Relaxed structures from a DFT study of interstitial H in amorphous In-W oxide (In:W = 14:1)

They can include metastable forms and reference structures, such as a clean host or a free molecule. Learned potentials proposed many of the starting structures, and made any amorphous part.

A periodic cell (HIn56O96W4, charge +1), relaxed in HSE06:
157
Lattice="12.7245 0 0 0 12.7245 0 0 0 12.7245" pbc="T T T"
In 11.609 1.791 0.01
O 0.875 2.698 0.124
O 4.346 6.54 0.08
O 10.5 11.448 0.051
O 7.917 0.043 0.224
In 2.102 0.948 0.413
O 11.027 3.719 0.406
O 4.203 3.773 0.43
In 5.675 12.65 0.398
In 1.993 6.392 0.47
H 10.162 12.255 0.469
In 8.872 4.331 0.601
O 6.819 5.013 0.551
O 12.63 5.859 0.691
W 6.223 6.926 0.772
O 1.225 10.38 0.81
O 3.7 12.397 0.872
O 11.432 8.382 1.19
In 12.37 11.753 1.195
O 5.637 8.541 1.397
O 11.097 0.694 1.714
In 0.175 3.987 1.732
O 8.316 10.204 1.738
O 8.554 2.547 1.763
O 2.16 4.833 1.846
O 7.616 7.044 1.897
In 10.899 6.479 1.952
O 1.28 0.051 2.147
In 8.257 0.528 2.224
O 2.711 2.355 2.197
W 3.824 3.775 2.166
O 1.705 7.457 2.247
In 0.464 9.008 2.182
O 5.066 5.682 2.417
O 6.248 12.297 2.4
O 9.389 5.068 2.599
In 2.981 11.45 2.606
In 6.428 10.024 2.748
O 5.155 2.845 2.916
O 11.817 10.524 2.875
O 12.248 5.376 3.301
In 9.726 9.97 3.313
O 12.666 2.664 3.44
O 4.484 10.241 3.426
O 10.035 7.755 3.536
In 8.437 3.319 3.665
O 9.495 12.267 3.705
In 11.161 0.954 3.804
In 1.611 1.418 3.815
In 8.29 6.536 3.771
O 1.775 10.085 3.805
O 3.393 4.697 3.921
In 1.424 6.219 3.89
In 5.44 0.919 4.001
O 7.496 1.4 4.03
O 3.406 0.292 4.101
W 4.856 6.333 4.123
O 6.202 7.465 4.212
O 3.422 7.365 4.354
O 7.79 10.075 4.408
O 0.158 0.105 4.744
O 10.227 2.683 4.701
O 7.681 4.814 4.826
In 0.062 10.629 4.81
In 11.961 4.109 5.013
O 0.208 7.761 5.009
In 3.527 9.511 5.086
O 10.792 9.776 5.263
In 8.01 12.238 5.316
In 10.8 7.536 5.516
O 5.129 5.399 5.628
O 2.083 2.264 5.748
In 3.663 3.747 5.723
O 1.142 5.059 5.669
O 5.96 12.28 5.664
O 4.911 2.103 5.76
O 8.498 7.262 5.817
O 10.824 5.444 6.171
O 10.758 0.234 6.306
In 7.552 9.041 6.317
In 3.343 0.648 6.38
O 3.255 11.225 6.388
O 5.47 9.309 6.487
O 8.116 1.092 6.689
In 9.872 2.089 6.677
In 7.378 5.62 6.743
O 2.728 8.464 6.755
In 0.031 0.565 6.9
O 12.155 2.712 6.92
In 0.924 7.313 6.898
O 0.115 10.916 6.888
In 10.579 10.993 6.918
O 8.469 10.877 6.98
In 6.36 1.829 7.311
In 5.248 11.275 7.347
In 1.177 3.818 7.57
O 11.334 7.731 7.578
O 6.527 3.91 7.715
O 3.24 4.139 7.684
O 1.834 0.319 7.844
O 5.898 6.636 7.942
In 4.452 8.176 8.023
In 1.978 10.516 7.993
O 4.749 0.644 8.069
O 0.529 5.741 8.257
In 10.821 5.763 8.279
O 7.996 8.56 8.408
O 9.618 2.913 8.485
O 8.671 5.723 8.588
In 4.795 4.965 8.817
O 1.053 8.575 8.756
O 3.968 10.161 8.789
O 10.574 10.562 8.911
O 11.999 0.455 9.095
In 11.799 8.931 9.245
In 8.429 10.369 9.234
O 6.374 10.984 9.161
In 7.955 3.855 9.401
O 3.462 6.723 9.392
O 6.909 1.853 9.476
In 11.389 2.466 9.485
O 0.888 2.747 9.481
In 7.215 7.154 9.712
In 1.281 0.517 9.884
O 11.227 4.488 9.903
In 1.3 6.747 9.928
O 1.454 11.188 9.91
O 5.545 8.572 10.035
In 4.813 1.439 10.073
O 4.272 3.497 10.332
O 6.396 5.202 10.252
O 11.746 7.17 10.491
W 5.076 10.557 10.502
O 8.841 11.95 10.543
In 11.051 11.918 10.629
O 4.385 12.165 10.571
In 8.161 1.196 11.135
O 2.74 1.38 11.144
O 10.413 1.374 11.1
In 2.211 3.395 11.054
O 11.989 9.905 11.142
In 4.038 7.701 11.193
O 9.016 9.205 11.159
O 1.517 5.246 11.362
O 8.158 3.322 11.484
O 3.679 9.788 11.454
In 1.427 9.951 11.531
In 11.617 5.305 11.712
O 1.889 7.879 11.653
O 5.862 1.599 11.932
In 5.938 3.802 11.861
O 6.913 7.382 11.949
O 6.238 10.796 11.935
O 0.172 0.125 12.046
In 10.646 8.282 12.025
In 8.384 10.705 12.442
O 9.952 6.245 12.67

A periodic cell (HIn56O96W4, charge +1), relaxed in r2SCAN:
157
Lattice="12.7245 0 0 0 12.7245 0 0 0 12.7245" pbc="T T T"
In 11.516 1.769 0.087
O 4.298 6.495 0.077
O 7.882 0.075 0.222
O 0.832 2.698 0.155
In 2.031 0.913 0.422
O 4.088 3.794 0.392
O 11.025 3.754 0.438
In 2.023 6.363 0.442
In 5.686 12.679 0.434
In 8.862 4.333 0.572
O 6.802 4.998 0.571
O 12.617 5.935 0.721
W 6.195 6.913 0.794
O 1.217 10.425 0.829
O 3.691 12.432 0.896
O 11.492 8.436 1.035
In 12.213 11.736 1.189
H 10.994 9.207 1.345
O 5.572 8.521 1.42
O 8.553 2.563 1.734
O 10.988 0.706 1.818
In 0.145 3.984 1.755
O 8.335 10.177 1.759
O 2.118 4.855 1.909
In 10.88 6.464 1.925
O 7.639 7.083 1.858
O 1.191 0.049 2.165
In 8.41 0.515 2.183
O 2.687 2.346 2.224
W 3.821 3.741 2.166
O 1.777 7.475 2.193
In 0.625 9.067 2.284
O 5.1 5.677 2.41
O 6.287 12.279 2.42
O 9.369 5.083 2.579
In 2.955 11.482 2.612
In 6.413 10.036 2.715
O 5.207 2.803 2.812
O 11.792 10.411 2.88
O 12.227 5.397 3.315
In 9.657 10.022 3.422
O 4.475 10.268 3.411
O 12.661 2.675 3.499
O 10.066 7.783 3.457
In 8.408 3.324 3.647
In 8.287 6.563 3.746
In 1.581 1.399 3.846
In 1.472 6.19 3.799
O 1.792 10.115 3.841
O 9.509 12.223 3.769
In 11.166 0.928 3.917
O 3.454 4.657 3.911
In 5.462 0.915 3.969
O 7.537 1.378 3.999
O 3.4 0.318 4.11
W 4.89 6.337 4.123
O 6.234 7.493 4.216
O 3.443 7.366 4.271
O 7.729 10.09 4.433
O 10.205 2.719 4.704
O 0.188 0.03 4.796
O 7.616 4.84 4.79
O 0.215 7.891 4.909
In 0.041 10.495 4.893
In 11.955 4.128 5.039
In 3.58 9.508 5.089
O 10.723 9.782 5.321
In 7.97 12.265 5.32
In 10.812 7.531 5.477
O 4.927 2.121 5.731
O 1.185 5.188 5.658
O 5.092 5.452 5.681
O 5.916 12.304 5.675
O 2.064 2.297 5.792
In 3.678 3.766 5.752
O 8.547 7.279 5.782
O 10.821 5.453 6.199
O 10.747 0.279 6.271
In 7.552 9.046 6.322
In 3.349 0.649 6.371
O 3.241 11.216 6.381
O 5.468 9.322 6.477
O 8.107 1.114 6.694
In 9.852 2.146 6.686
In 7.423 5.644 6.745
O 2.781 8.377 6.685
In 0.972 7.235 6.794
In 0.024 0.543 6.933
O 12.147 2.718 6.909
O 0.067 10.868 6.971
O 8.419 10.921 7.002
In 10.521 11.055 6.959
In 6.347 1.843 7.328
In 5.244 11.28 7.375
O 11.45 7.749 7.484
In 1.189 3.757 7.596
O 6.548 3.934 7.706
O 3.246 4.124 7.718
O 1.843 0.29 7.864
O 5.943 6.659 7.95
In 4.457 8.172 8.018
In 2 10.544 8.018
O 4.723 0.652 8.076
O 0.525 5.687 8.242
In 10.892 5.832 8.355
O 8.027 8.561 8.371
O 9.578 2.84 8.543
O 8.711 5.75 8.599
O 1.165 8.542 8.695
In 4.824 4.972 8.814
O 3.966 10.155 8.796
O 10.561 10.566 8.947
O 11.972 0.424 9.097
In 11.915 8.996 9.096
O 6.371 11.016 9.187
In 8.411 10.368 9.258
In 7.97 3.882 9.417
O 3.489 6.693 9.395
O 6.869 1.875 9.486
In 11.369 2.428 9.529
O 0.884 2.716 9.508
In 7.253 7.184 9.73
In 1.257 0.51 9.917
O 11.182 4.438 9.936
In 1.333 6.733 9.875
O 1.428 11.177 9.943
O 5.564 8.591 10.023
In 4.78 1.437 10.091
O 4.253 3.518 10.339
O 6.408 5.216 10.265
O 11.68 7.091 10.28
O 8.823 11.964 10.548
W 5.107 10.559 10.556
O 4.369 12.16 10.605
In 11.048 11.882 10.723
In 8.15 1.204 11.127
O 10.384 1.373 11.138
In 2.209 3.39 11.1
O 8.878 9.166 11.115
O 12.062 9.73 11.063
O 2.733 1.372 11.175
In 4.072 7.695 11.192
O 1.39 5.22 11.355
O 8.152 3.335 11.49
O 3.688 9.772 11.493
O 1.896 7.838 11.622
In 1.446 9.918 11.562
In 11.699 5.285 11.699
In 10.596 8.243 11.78
In 5.901 3.809 11.868
O 6.841 7.367 11.943
O 5.828 1.63 11.952
O 6.263 10.789 11.977
O 0.134 0.143 12.054
In 8.512 10.78 12.476
O 9.989 6.295 12.622
O 10.578 11.213 12.71

A periodic cell (HIn56O96W4, charge +1), relaxed in HSE06:
157
Lattice="12.7245 0 0 0 12.7245 0 0 0 12.7245" pbc="T T T"
In 11.525 1.766 0.073
O 0.827 2.692 0.147
O 4.318 6.529 0.084
O 7.873 0.086 0.228
In 2.028 0.909 0.416
O 11.013 3.743 0.421
O 4.148 3.787 0.423
In 2 6.366 0.442
In 5.676 12.677 0.42
In 8.854 4.316 0.591
O 6.807 5.001 0.553
O 12.609 5.905 0.703
W 6.206 6.917 0.784
O 1.197 10.414 0.798
O 3.691 12.435 0.893
O 11.496 8.417 1.058
In 12.226 11.736 1.165
O 5.624 8.53 1.413
H 11.018 9.171 1.42
In 0.155 3.978 1.739
O 11.048 0.709 1.8
O 8.569 2.553 1.768
O 8.345 10.22 1.776
O 2.127 4.843 1.867
In 10.886 6.447 1.933
O 7.623 7.047 1.876
O 1.222 0.031 2.166
In 8.348 0.514 2.202
O 2.683 2.355 2.212
W 3.808 3.752 2.168
O 1.725 7.447 2.207
In 0.655 9.087 2.275
O 5.081 5.673 2.41
O 6.261 12.291 2.413
O 9.371 5.077 2.579
In 2.988 11.508 2.629
In 6.418 10.049 2.724
O 5.159 2.824 2.876
O 11.795 10.409 2.856
O 12.232 5.375 3.3
In 9.656 10.036 3.437
O 4.472 10.254 3.415
O 12.666 2.679 3.484
O 10.066 7.773 3.472
In 8.427 3.317 3.669
In 1.587 1.406 3.83
In 1.442 6.191 3.833
In 8.293 6.555 3.756
O 1.784 10.131 3.841
O 9.501 12.256 3.767
In 11.165 0.964 3.869
O 3.405 4.681 3.91
In 5.458 0.923 3.997
O 7.516 1.386 4.006
O 3.406 0.322 4.115
W 4.867 6.334 4.111
O 6.215 7.463 4.209
O 3.434 7.369 4.29
O 7.734 10.09 4.436
O 10.215 2.704 4.72
O 0.156 0.073 4.779
O 7.685 4.833 4.82
O 0.221 7.808 4.94
In 0.035 10.592 4.851
In 11.96 4.125 5.037
In 3.574 9.512 5.098
O 10.761 9.794 5.302
In 7.98 12.266 5.34
In 10.822 7.529 5.481
O 5.111 5.413 5.629
In 3.672 3.753 5.726
O 1.159 5.135 5.663
O 5.934 12.295 5.685
O 4.919 2.112 5.756
O 2.08 2.277 5.765
O 8.528 7.288 5.788
O 10.837 5.459 6.196
O 10.752 0.258 6.322
In 7.554 9.049 6.339
In 3.344 0.653 6.386
O 3.247 11.223 6.389
O 5.474 9.322 6.489
O 8.099 1.131 6.683
In 9.864 2.116 6.696
In 7.415 5.638 6.747
O 2.778 8.393 6.699
In 0.969 7.252 6.819
In 0.022 0.558 6.932
O 12.162 2.715 6.904
O 0.091 10.89 6.931
O 8.449 10.902 6.996
In 10.548 11.028 6.965
In 6.346 1.845 7.335
In 5.239 11.279 7.376
O 11.407 7.749 7.503
In 1.185 3.784 7.583
O 6.542 3.929 7.71
O 3.242 4.14 7.684
O 1.83 0.301 7.858
O 5.918 6.645 7.935
In 4.454 8.176 8.022
In 1.993 10.536 8.011
O 4.731 0.656 8.08
O 0.54 5.713 8.241
In 10.873 5.826 8.34
O 8.01 8.561 8.401
O 9.594 2.86 8.529
O 8.695 5.735 8.591
O 1.134 8.539 8.695
In 4.807 4.962 8.81
O 3.964 10.152 8.789
O 10.568 10.554 8.948
O 11.978 0.433 9.118
In 11.89 8.962 9.128
O 6.369 10.986 9.178
In 8.418 10.36 9.278
In 7.963 3.87 9.408
O 3.487 6.7 9.398
O 6.876 1.876 9.489
In 11.372 2.438 9.526
O 0.883 2.723 9.483
In 7.215 7.162 9.71
In 1.256 0.5 9.91
O 11.215 4.45 9.916
In 1.335 6.729 9.883
O 1.434 11.172 9.929
O 5.551 8.579 10.03
In 4.783 1.438 10.092
O 6.395 5.203 10.249
O 4.242 3.507 10.335
O 11.663 7.092 10.307
W 5.103 10.559 10.544
O 8.821 11.979 10.537
O 4.379 12.155 10.579
In 11.036 11.896 10.705
In 8.154 1.208 11.128
O 10.388 1.391 11.13
In 2.187 3.379 11.07
O 12.063 9.719 11.07
O 2.719 1.37 11.163
In 4.06 7.697 11.192
O 8.915 9.212 11.155
O 1.425 5.221 11.349
O 8.149 3.333 11.487
O 3.687 9.772 11.47
In 1.437 9.914 11.541
O 1.898 7.838 11.624
In 11.66 5.286 11.698
In 10.6 8.248 11.813
O 5.825 1.625 11.944
In 5.91 3.806 11.86
O 6.868 7.358 11.947
O 6.252 10.805 11.954
O 0.154 0.151 12.053
In 8.536 10.81 12.491
O 9.993 6.301 12.641
O 10.59 11.265 12.682

A periodic cell (HIn56O96W4, charge +1), relaxed in r2SCAN:
157
Lattice="12.7245 0 0 0 12.7245 0 0 0 12.7245" pbc="T T T"
O 1.022 2.725 0.107
O 4.304 6.584 0.058
O 7.928 0.119 0.229
O 4.035 3.843 0.286
In 2.03 0.898 0.351
O 11.025 3.823 0.425
In 5.673 12.7 0.418
In 10.423 1.896 0.503
In 8.819 4.583 0.52
O 6.77 4.992 0.545
In 2.044 6.406 0.455
O 12.686 5.858 0.725
W 6.181 6.961 0.787
O 3.688 12.418 0.847
O 1.33 10.418 0.968
In 12.281 11.784 1.126
O 11.489 8.402 1.194
O 5.662 8.61 1.365
O 8.752 2.434 1.679
In 0.222 3.902 1.662
O 7.65 7.064 1.836
O 8.352 10.421 1.798
O 10.99 0.569 1.914
In 10.945 6.478 1.943
O 2.191 4.901 1.992
O 1.203 0.08 2.135
W 3.907 3.727 2.093
O 2.75 2.382 2.24
O 1.774 7.558 2.171
In 8.3 0.316 2.282
O 5.135 5.763 2.334
In 0.455 9.046 2.264
O 6.234 12.279 2.412
O 5.328 2.715 2.529
In 2.899 11.415 2.528
O 9.356 5.047 2.576
In 6.437 10.054 2.753
O 11.813 10.561 2.923
O 12.25 5.335 3.291
O 12.645 2.634 3.43
In 9.752 9.971 3.361
O 4.469 10.256 3.351
O 10.055 7.746 3.516
In 8.472 3.295 3.618
In 1.437 6.231 3.714
In 8.279 6.541 3.741
In 1.593 1.391 3.79
In 5.421 0.961 3.938
O 3.792 4.547 3.857
O 1.782 10.07 3.858
O 9.492 12.195 3.879
In 11.149 0.879 3.982
O 7.512 1.413 3.958
O 3.397 0.279 4.066
W 4.898 6.296 4.12
O 3.468 7.347 4.225
O 6.261 7.443 4.213
O 7.787 10.023 4.416
O 10.218 2.682 4.74
O 7.533 4.796 4.723
O 0.205 0.072 4.822
In 0.069 10.604 4.866
In 12.034 4.047 4.992
O 0.219 7.759 4.966
In 3.589 9.507 5.017
O 10.806 9.751 5.321
In 7.991 12.264 5.387
In 10.828 7.498 5.508
O 1.468 5.176 5.569
O 4.851 2.191 5.665
O 2.02 2.305 5.697
O 5.941 12.346 5.653
In 3.504 3.851 5.763
O 4.989 5.539 5.775
O 8.53 7.21 5.8
O 10.91 5.385 6.132
O 10.769 0.26 6.343
In 3.315 0.696 6.332
In 7.586 9.011 6.311
O 3.226 11.248 6.348
O 5.497 9.34 6.433
O 8.121 1.191 6.663
In 7.354 5.604 6.693
In 1.111 7.079 6.737
O 2.813 8.415 6.665
In 9.915 2.146 6.763
O 12.177 2.736 6.88
In 0.044 0.547 6.969
O 0.135 10.935 6.966
O 8.453 10.888 7.005
In 10.562 11.003 6.951
In 6.307 1.871 7.213
In 5.222 11.299 7.332
O 11.149 7.674 7.58
O 6.505 3.925 7.686
In 1.164 3.655 7.774
O 3.206 4.042 7.784
In 2.039 10.258 7.819
O 1.857 0.611 7.9
O 4.734 0.656 8.004
O 5.966 6.649 7.975
In 4.54 8.17 7.984
O 0.512 5.655 8.216
In 10.838 5.699 8.254
O 8.011 8.547 8.401
O 8.687 5.664 8.523
O 1.028 8.455 8.548
O 9.634 2.757 8.655
O 3.972 10.113 8.745
In 4.809 4.973 8.803
O 10.585 10.558 8.945
In 11.779 8.853 9.132
O 6.389 11.014 9.131
O 11.997 0.445 9.195
O 3.477 6.737 9.334
In 8.44 10.348 9.26
O 6.855 1.878 9.414
In 7.961 3.841 9.389
O 0.819 2.767 9.681
In 7.271 7.138 9.734
O 1.507 11.111 9.732
In 11.371 2.451 9.79
H 0.552 10.915 9.769
In 1.304 0.583 9.942
In 1.3 6.77 9.881
In 4.762 1.449 10.013
O 11.158 4.506 9.955
O 5.583 8.613 10.042
O 6.439 5.196 10.246
O 4.303 3.535 10.32
O 11.799 7.193 10.495
W 5.149 10.571 10.507
O 8.812 11.975 10.516
O 4.355 12.144 10.479
In 11.047 11.925 10.722
O 12.241 9.889 10.95
In 8.047 1.174 11.05
O 2.837 1.399 11.108
In 4.028 7.738 11.148
In 2.3 3.437 11.232
O 9.026 9.217 11.161
O 10.361 1.315 11.276
O 1.497 5.296 11.342
O 8.191 3.316 11.5
O 3.702 9.837 11.477
O 1.903 7.926 11.609
In 11.694 5.372 11.71
In 1.549 10.051 11.687
In 5.909 3.797 11.837
O 5.864 1.598 11.876
O 6.874 7.344 11.926
O 6.287 10.863 11.927
O 0.529 12.495 11.911
In 10.769 8.466 12.012
In 8.546 10.822 12.468
O 9.991 6.335 12.665
O 10.644 11.218 12.663

A periodic cell (HIn56O96W4, charge +1), relaxed in HSE06:
157
Lattice="12.7245 0 0 0 12.7245 0 0 0 12.7245" pbc="T T T"
O 9.872 6.264 0.046
O 1.054 2.712 0.086
O 4.337 6.633 0.077
O 7.952 0.12 0.233
In 2.042 0.893 0.336
O 4.07 3.819 0.312
O 11.019 3.787 0.412
In 2.006 6.415 0.436
In 5.665 12.677 0.401
In 10.383 1.891 0.506
O 6.726 4.98 0.536
In 8.755 4.546 0.602
O 12.662 5.827 0.628
W 6.19 6.96 0.776
O 3.685 12.406 0.838
O 1.314 10.4 0.96
In 12.307 11.78 1.117
O 11.527 8.363 1.196
O 5.734 8.616 1.373
In 0.202 3.901 1.596
O 8.747 2.413 1.713
O 8.37 10.481 1.819
O 10.995 0.541 1.868
O 2.165 4.892 1.933
In 10.921 6.464 1.934
O 7.611 6.978 1.881
O 1.223 0.071 2.126
W 3.88 3.749 2.103
O 2.746 2.391 2.237
O 1.737 7.52 2.178
In 8.274 0.287 2.296
In 0.471 9.042 2.279
O 5.089 5.739 2.353
O 6.214 12.282 2.392
In 2.918 11.428 2.538
O 5.279 2.771 2.631
O 9.346 5.003 2.631
In 6.441 10.062 2.767
O 11.81 10.548 2.91
O 12.248 5.324 3.238
O 12.641 2.636 3.393
In 9.749 9.975 3.386
O 4.468 10.244 3.356
O 10.044 7.736 3.523
In 8.484 3.266 3.666
In 1.43 6.184 3.706
In 1.596 1.396 3.766
In 8.281 6.508 3.774
In 11.154 0.906 3.924
O 3.652 4.591 3.862
O 1.776 10.088 3.859
O 9.499 12.22 3.897
In 5.418 0.958 3.951
O 7.497 1.396 3.953
O 3.405 0.27 4.057
W 4.86 6.292 4.114
O 6.231 7.402 4.22
O 3.449 7.355 4.254
O 7.792 10.01 4.412
O 0.172 0.1 4.796
O 10.237 2.654 4.753
O 7.597 4.763 4.787
In 0.064 10.651 4.844
In 12.049 4.053 4.964
O 0.213 7.723 4.978
In 3.577 9.513 5.021
O 10.828 9.758 5.32
In 8.01 12.281 5.414
In 10.837 7.498 5.504
O 1.392 5.152 5.567
O 4.854 2.167 5.683
O 2.046 2.271 5.653
In 3.511 3.812 5.747
O 5.007 5.479 5.725
O 5.966 12.336 5.664
O 8.505 7.213 5.812
O 10.91 5.382 6.1
In 3.315 0.685 6.336
In 7.591 9.014 6.326
O 10.784 0.256 6.406
O 5.507 9.339 6.446
O 3.237 11.247 6.362
O 8.127 1.231 6.649
In 7.327 5.592 6.704
In 1.121 7.076 6.732
O 2.808 8.428 6.671
In 9.942 2.134 6.778
In 0.057 0.578 6.943
O 12.21 2.757 6.859
O 0.158 10.957 6.934
O 8.479 10.877 6.996
In 10.585 11 6.954
In 6.309 1.868 7.221
In 5.228 11.292 7.333
O 11.091 7.646 7.593
O 6.475 3.913 7.705
In 1.146 3.71 7.787
O 3.184 4.075 7.751
In 2.038 10.252 7.821
O 1.846 0.64 7.885
O 4.745 0.649 8.003
O 5.937 6.637 7.964
In 4.536 8.174 7.984
O 0.518 5.695 8.228
In 10.781 5.662 8.196
O 7.992 8.544 8.428
O 8.654 5.64 8.515
O 1.004 8.453 8.534
O 9.673 2.827 8.639
O 3.986 10.106 8.745
In 4.782 4.971 8.808
O 10.588 10.536 8.936
In 11.762 8.822 9.12
O 6.403 10.981 9.125
O 11.998 0.481 9.222
O 3.478 6.766 9.317
In 8.458 10.332 9.279
O 6.873 1.859 9.413
In 7.936 3.826 9.387
O 0.811 2.793 9.678
In 7.238 7.122 9.725
O 1.539 11.139 9.713
In 11.373 2.489 9.822
H 0.597 10.891 9.8
In 1.298 0.594 9.922
O 11.199 4.561 9.932
In 1.28 6.785 9.905
In 4.769 1.432 10.009
O 5.578 8.598 10.068
O 6.422 5.194 10.239
O 4.319 3.506 10.306
W 5.165 10.555 10.496
O 8.83 11.983 10.514
O 4.391 12.127 10.47
O 11.797 7.292 10.6
In 11.047 11.946 10.695
O 12.318 9.968 10.865
In 8.039 1.167 11.055
O 2.833 1.389 11.077
In 4.001 7.725 11.142
In 2.302 3.427 11.222
O 9.072 9.26 11.19
O 10.365 1.319 11.28
O 1.75 5.351 11.316
O 8.17 3.3 11.502
O 3.727 9.837 11.471
O 1.899 7.969 11.608
In 11.482 5.462 11.717
In 1.602 10.096 11.683
In 5.9 3.783 11.825
O 5.868 1.57 11.87
O 6.919 7.335 11.946
O 6.297 10.868 11.913
O 0.557 12.485 11.921
In 10.9 8.758 12.044
In 8.543 10.836 12.477
O 10.701 11.101 12.625

A periodic cell (HIn56O96W4, charge -1), relaxed in r2SCAN:
157
Lattice="12.7245 0 0 0 12.7245 0 0 0 12.7245" pbc="T T T"
In 11.537 1.716 0.058
O 7.818 0.008 0.213
O 0.863 2.69 0.164
O 3.941 3.564 0.383
O 11.052 3.688 0.423
In 5.633 12.672 0.441
In 2.019 0.924 0.455
In 8.939 4.295 0.524
In 1.803 6.389 0.46
W 6.375 6.812 0.489
O 6.893 4.94 0.635
O 5.105 8.097 0.579
O 12.55 5.831 0.745
O 1.278 10.434 0.855
H 5.742 10.715 0.919
O 3.66 12.554 1.024
O 11.51 8.393 1.195
In 12.229 11.72 1.192
O 8.61 2.555 1.732
O 11.023 0.717 1.819
In 0.124 3.935 1.784
O 2.099 4.865 1.808
O 8.395 10.298 1.757
In 10.874 6.514 1.95
O 7.417 7.344 1.871
O 1.165 0.044 2.201
In 8.372 0.546 2.197
W 3.749 3.767 2.155
O 1.722 7.472 2.232
In 0.504 9.053 2.229
O 2.601 2.398 2.357
O 4.894 5.616 2.351
O 9.307 5.151 2.537
O 6.309 12.557 2.526
In 6.431 10.339 2.641
In 2.933 11.458 2.636
O 5.144 2.908 2.905
O 11.82 10.517 2.947
O 12.209 5.373 3.334
In 9.718 10.006 3.351
O 4.481 10.191 3.365
O 12.644 2.661 3.534
O 9.995 7.787 3.503
In 8.453 3.377 3.625
In 8.192 6.634 3.676
O 1.793 10.064 3.842
O 9.494 12.255 3.764
In 11.163 0.918 3.908
In 1.569 1.368 3.892
O 3.229 4.686 3.935
In 1.415 6.203 3.862
In 5.467 1.053 4.035
O 7.586 1.499 4.115
W 4.792 6.29 4.061
O 3.402 0.308 4.16
O 6.122 7.448 4.16
O 3.37 7.343 4.333
O 7.714 10.136 4.385
O 10.218 2.732 4.724
O 7.61 4.882 4.724
O 0.175 0.032 4.828
In 0.065 10.499 4.897
O 0.171 7.853 4.971
In 11.949 4.117 5.074
In 3.578 9.471 5.079
O 10.729 9.763 5.309
In 7.973 12.267 5.319
In 10.745 7.537 5.509
O 5.093 5.345 5.563
In 3.598 3.76 5.732
O 1.103 5.172 5.73
O 5.914 12.342 5.684
O 4.87 2.128 5.814
O 2.018 2.28 5.833
O 8.471 7.287 5.756
O 10.775 5.455 6.184
O 10.739 0.269 6.278
In 7.53 9.067 6.292
In 3.327 0.638 6.407
O 3.22 11.193 6.379
O 5.435 9.281 6.451
In 9.789 2.105 6.665
In 7.378 5.595 6.678
O 2.737 8.407 6.732
O 8.091 1.015 6.808
In 0.013 0.555 6.945
In 0.924 7.249 6.855
In 10.541 11.026 6.944
O 12.129 2.723 6.983
O 0.08 10.867 6.966
O 8.448 10.891 6.969
In 5.222 11.259 7.323
In 6.316 1.781 7.379
In 1.169 3.779 7.649
O 11.376 7.737 7.552
O 6.555 3.875 7.66
O 3.212 4.178 7.693
O 1.826 0.295 7.87
O 5.897 6.6 7.858
In 4.429 8.135 8.043
In 2 10.506 8.027
O 4.686 0.605 8.155
O 0.489 5.704 8.292
In 10.855 5.784 8.31
O 8.031 8.567 8.354
O 9.593 2.869 8.497
O 8.693 5.718 8.52
O 1.119 8.552 8.739
In 4.798 4.953 8.814
O 4.016 10.177 8.804
O 10.596 10.573 8.935
O 6.4 10.98 9.039
O 11.989 0.426 9.095
In 11.857 8.945 9.21
In 8.445 10.348 9.281
In 7.963 3.834 9.391
O 3.464 6.681 9.427
O 6.863 1.841 9.512
In 11.371 2.44 9.499
O 0.891 2.728 9.566
In 7.269 7.104 9.614
In 1.271 0.529 9.926
O 11.153 4.454 9.912
In 1.353 6.744 9.92
O 5.544 8.418 9.943
O 1.576 11.218 9.95
In 4.82 1.379 10.197
O 6.45 5.138 10.168
O 4.227 3.477 10.296
O 11.808 7.123 10.444
W 5.267 10.433 10.485
O 8.823 11.997 10.512
In 11.046 11.9 10.678
O 4.917 12.144 11.029
O 10.399 1.383 11.104
O 9.208 9.246 11.092
O 12.191 9.811 11.104
In 8.123 1.219 11.182
O 2.792 1.312 11.176
In 2.259 3.379 11.174
In 4.136 7.634 11.337
O 1.367 5.207 11.366
O 3.766 9.794 11.416
O 8.23 3.344 11.457
In 1.566 9.969 11.575
O 6.641 10.173 11.569
In 11.652 5.276 11.689
O 1.997 7.843 11.704
O 7.317 7.249 11.79
In 5.786 3.92 11.87
O 0.204 0.158 12.047
In 10.781 8.321 12.003
O 5.882 1.756 12.052
O 4.798 5.888 12.255
In 8.597 10.767 12.455
O 9.987 6.255 12.65
O 10.613 11.375 12.669
